First-principles data

PBE0@PBE predicts that an isolated sheet of InGaSe2 (R3m) (3-layer slab) (remark: doubtful) has an electron affinity of 4.4 eV.